Computed values

r²SCAN predicts that a V_{Ti}^{0} center in TiAl2 in I41/amd (24-atom cell, Ti-rich) has a defect formation energy of 2.28 eV.